MACE-MPA-0 (machine-learned potential) gives Co2ZrP2 (I4/mmm) a lowest zone-center optical phonon frequency (negative if imaginary) of 112.2 1/cm.